amorphous InGaO_x (In/Ga = 3/1), O atom (bonded to 3 In; 2.58 Å from the defect) at interstitial H (charge -1; as H on metal; nearest metals In at 1.8 Å, In at 2.2 Å, In at 2.5 Å, In at 3.0 Å and In at 3.1 Å) by LAK on r2SCAN geometries (remark: such values missed their lab check; a learned potential made the glass; usually not the lowest form at this charge) -> oxygen-17 quadrupolar coupling C_Q 4.09 MHz
amorphous In-Ga-Zn oxide (In:Ga:Zn = 3:1:2), O atom (bonded to 1 In and 2 Ga; 2.74 Å from the defect) at an O vacancy (charge 0; the missing O was bonded to 2 In, 1 Ga and 1 Zn; nearest metals In at 1.5 Å, In at 1.7 Å, Ga at 2.3 Å, Zn at 2.9 Å and Ga at 3.4 Å) by HSE06 on r2SCAN geometries (remark: such values missed their lab check; a learned potential made the glass; includes a lasting rearrangement of the glass) -> oxygen-17 quadrupolar coupling C_Q 5.77 MHz
amorphous InGaZnO4, O atom (bonded to 1 In and 3 Zn at 1.94 to 2.13 Å), defect-free quenched configuration #7 by HSE06 on r2SCAN geometries (remark: such values missed their lab check; a learned potential made the glass; the sign means little, as η is near 1) -> oxygen-17 quadrupolar coupling C_Q -1.38 MHz
amorphous In-Ga-Zn oxide (In:Ga:Zn = 1:1:2), O atom (bonded to 1 In, 1 Ga and 2 Zn at 1.82 to 2.24 Å), defect-free, quenched sample 4 by r2SCAN with semicore states (remark: such values missed their lab check; a learned potential made the glass) -> oxygen-17 quadrupolar coupling C_Q 3.36 MHz
non-crystalline In–Ga–Zn oxide with [In]:[Ga]:[Zn] = 3:2:1, O atom (bonded to 2 In, 1 Ga and 1 Zn; to 1 In, 1 Ga and 1 Zn without the defect; 3.91 Å from the defect) at an O vacancy holding one H (charge +1; as H on metal; the missing O was bonded to 2 In and 2 Ga; nearest metals In at 2.0 Å, Ga at 2.3 Å, In at 2.3 Å, Ga at 2.4 Å and In at 2.9 Å) by HSE06 on r2SCAN geometries (remark: such values missed their lab check; a learned potential made the glass) -> oxygen-17 quadrupolar coupling C_Q 2.94 MHz
amorphous In-Ga-Zn oxide (In:Ga:Zn = 2:2:1), O atom (bonded to 1 In and 2 Ga; 3.26 Å from the defect) at interstitial H (charge +1; as a hydroxyl; nearest metals Ga at 2.5 Å, In at 2.7 Å, Ga at 2.8 Å, Zn at 2.8 Å and In at 2.9 Å) by HSE06 on r2SCAN geometries (remark: such values missed their lab check; a learned potential made the glass) -> oxygen-17 quadrupolar coupling C_Q 4.53 MHz
non-crystalline In–Ga–Zn oxide with [In]:[Ga]:[Zn] = 1:3:6, O atom (bonded to 1 In, 1 Ga and 1 Zn; 3.93 Å from the defect) at interstitial H (charge +1; as a hydroxyl; nearest metals Zn at 2.4 Å, Ga at 2.5 Å, Zn at 2.6 Å, Zn at 2.8 Å and Zn at 2.9 Å) by HSE06 on r2SCAN geometries (remark: such values missed their lab check; a learned potential made the glass; the sign means little, as η is near 1) -> oxygen-17 quadrupolar coupling C_Q -4.93 MHz
amorphous In-Ga-Zn oxide (In:Ga:Zn = 1:3:2), O atom (bonded to 4 Zn; 2.37 Å from the defect) at an O vacancy holding one H (charge -1; as H on metal; the missing O was bonded to 1 In, 1 Ga and 2 Zn; nearest metals Zn at 1.4 Å, Ga at 1.6 Å, Zn at 2.3 Å, In at 2.4 Å and Ga at 3.4 Å) by LAK on r2SCAN geometries (remark: such values missed their lab check; a learned potential made the glass; it may ionize in a larger cell; metals trap two of the electrons, and in HSE06 such forms are almost never as stable as charge +1; the sign means little, as η is near 1) -> oxygen-17 quadrupolar coupling C_Q -2.77 MHz
amorphous In-Ga-Zn oxide (In:Ga:Zn = 2:1:2), O atom (bonded to 2 In, 1 Ga and 1 Zn; 3.19 Å from the defect) at an O vacancy holding two H (charge 0; as two H on metals; the missing O was bonded to 2 In and 2 Zn; nearest metals In at 2.2 Å, In at 2.2 Å, Zn at 2.6 Å, Zn at 3.1 Å and In at 3.7 Å) by HSE06 on r2SCAN geometries (remark: such values missed their lab check; a learned potential made the glass) -> oxygen-17 quadrupolar coupling C_Q -1.91 MHz
non-crystalline In–Ga–Zn oxide with [In]:[Ga]:[Zn] = 4:1:1, O atom (bonded to 3 In at 2.06 to 2.09 Å) (the lower in coupling of 2 such), defect-free quenched configuration #1 by r²SCAN (remark: such values missed their lab check; a learned potential made the glass) -> oxygen-17 quadrupolar coupling C_Q 3.37 MHz, EFG tensor asymmetry 0.42
non-crystalline In–Ga–Zn oxide with [In]:[Ga]:[Zn] = 2:1:1, O atom (bonded to 2 In, 1 Ga and 1 Zn at 1.87 to 2.43 Å), defect-free quenched configuration #3 by r²SCAN (remark: such values missed their lab check; a learned potential made the glass) -> oxygen-17 quadrupolar coupling C_Q -2.72 MHz, EFG tensor asymmetry 0.27
amorphous Ga-Zn oxide (Ga:Zn = 1:5), O atom (bonded to 2 Ga and 1 Zn; 3.04 Å from the defect) at an O vacancy holding two H (charge 0; as two H on metals; the missing O was bonded to 2 Ga and 1 Zn; nearest metals Ga at 1.7 Å, Zn at 1.9 Å, Ga at 2.9 Å, Zn at 3.4 Å and Zn at 3.6 Å) by LAK on r2SCAN geometries (remark: such values missed their lab check; a learned potential made the glass; includes a lasting rearrangement of the glass) -> oxygen-17 quadrupolar coupling C_Q 5.47 MHz
amorphous In-Zn oxide (In:Zn = 1:2), O atom (bonded to 1 In and 3 Zn; 3.58 Å from the defect) at an O vacancy holding one H (charge +1; as H on metal; the missing O was bonded to 2 In and 2 Zn; nearest metals Zn at 2.0 Å, Zn at 2.1 Å, In at 2.1 Å, In at 2.4 Å and Zn at 3.4 Å) by HSE06 on r2SCAN geometries (remark: such values missed their lab check; a learned potential made the glass) -> oxygen-17 quadrupolar coupling C_Q 2.69 MHz
non-crystalline In–Ga–Zn oxide with [In]:[Ga]:[Zn] = 1:4:1, O atom (bonded to 1 In and 2 Ga at 1.81 to 2.22 Å), defect-free quenched configuration #2 by r²SCAN (remark: such values missed their lab check; a learned potential made the glass) -> oxygen-17 quadrupolar coupling C_Q 4.54 MHz, EFG tensor asymmetry 0.83
non-crystalline In–Ga–Zn oxide with [In]:[Ga]:[Zn] = 1:2:1, O atom (bonded to 1 In and 2 Ga; 3.90 Å from the defect) at an O vacancy holding one H (charge -1; as H on metal; the missing O was bonded to 1 Ga and 3 Zn; nearest metals Zn at 1.7 Å, Zn at 1.8 Å, Zn at 2.3 Å, Ga at 2.8 Å and In at 3.5 Å) by LAK on r2SCAN geometries (remark: such values missed their lab check; a learned potential made the glass; metals trap two of the electrons, and in HSE06 such forms are almost never as stable as charge +1) -> oxygen-17 quadrupolar coupling C_Q 4.31 MHz
amorphous InZnO_x (In/Zn = 1/3), O atom (bonded to 4 Zn; 2.49 Å from the defect) at an O vacancy (charge +2; the missing O was bonded to 1 In and 3 Zn; nearest metals Zn at 1.7 Å, In at 2.0 Å, Zn at 2.6 Å, Zn at 3.1 Å and Zn at 3.2 Å) by LAK on r2SCAN geometries (remark: such values missed their lab check; a learned potential made the glass) -> oxygen-17 quadrupolar coupling C_Q 3.04 MHz
non-crystalline In–Ga–Zn oxide with [In]:[Ga]:[Zn] = 4:2:3, O atom (bonded to 1 In and 2 Ga; 1.82 Å from the defect) at interstitial H (charge -1; as a hydroxyl; nearest metals Zn at 2.3 Å, Ga at 2.5 Å, Zn at 2.6 Å, In at 2.8 Å and Zn at 2.9 Å) by HSE06 on r2SCAN geometries (remark: such values missed their lab check; a learned potential made the glass; it may ionize in a larger cell; metals trap two of the electrons, and in HSE06 such forms are almost never as stable as charge +1; includes a lasting rearrangement of the glass) -> oxygen-17 quadrupolar coupling C_Q 4.84 MHz
amorphous InGaO_x (In/Ga = 1/2), O atom (bonded to 2 In and 1 Ga; 3.68 Å from the defect) at an O vacancy (charge 0; the missing O was bonded to 1 In and 2 Ga; nearest metals Ga at 1.4 Å, Ga at 2.0 Å, In at 2.1 Å, Ga at 3.4 Å and Ga at 3.4 Å) by r²SCAN (remark: such values missed their lab check; a learned potential made the glass) -> oxygen-17 quadrupolar coupling C_Q 6.41 MHz, EFG tensor asymmetry 0.64
amorphous Ga2O3, O atom (bonded to 4 Ga; 3.59 Å from the defect) at interstitial H (charge -1; as H on metal; nearest metals Ga at 1.6 Å, Ga at 2.5 Å, Ga at 2.6 Å, Ga at 2.8 Å and Ga at 3.7 Å) by LAK on r2SCAN geometries (remark: such values missed their lab check; a learned potential made the glass; usually not the lowest form at this charge; includes a lasting rearrangement of the glass) -> oxygen-17 quadrupolar coupling C_Q -2.52 MHz
amorphous GaZnO_x (Ga/Zn = 1/2), O atom (bonded to 4 Zn; 3.35 Å from the defect) at an O vacancy holding one H (charge +1; as H on metal; the missing O was bonded to 1 Ga and 3 Zn; nearest metals Ga at 1.8 Å, Zn at 1.9 Å, Zn at 2.4 Å, Zn at 3.0 Å and Zn at 3.2 Å) by LAK on r2SCAN geometries (remark: such values missed their lab check; a learned potential made the glass) -> oxygen-17 quadrupolar coupling C_Q 3.33 MHz
non-crystalline In–Ga–Zn oxide with [In]:[Ga]:[Zn] = 10:1:1, O atom (bonded to 3 In and 1 Zn; 2.45 Å from the defect) at an O vacancy (charge +2; the missing O was bonded to 3 In and 1 Zn; nearest metals Zn at 2.3 Å, In at 2.3 Å, In at 2.4 Å, In at 2.7 Å and Zn at 3.1 Å) by r²SCAN (remark: such values missed their lab check; a learned potential made the glass) -> oxygen-17 quadrupolar coupling C_Q -4.06 MHz, EFG tensor asymmetry 0.62